1. Al4Cu4S4Te3Se (Pm): DFT-PBEsol mixing enthalpy with respect to Ama2 CuAlSTe and Ama2 CuAlSSe -1.382 meV atom⁻¹